Calculated properties

With r2SCAN shifted to the HSE06 gap, we obtain for CsRe(PO4)2 (space group P-3) a refractive index at 589 nm (across c) of 1.40 and a refractive index at 589 nm (along c) of 1.90.